* OH-terminated α-cristobalite SiO$_2$(101) with 4.9 single Si-OH groups per nm², band of the symmetric N-C stretch of CH3 bonded to N (2 modes per cell) at the reacting site after the step O-H* + HfCp(NMe2)3 → O-Hf(C5H5)(NMe2)2* + HNMe2, 1.6 nm² per periodic cell: r2SCAN+rVV10 (remark: not checked against measurements; the product may have lower forms) infrared intensity (per cell, field normal to the surface) 15 km/mol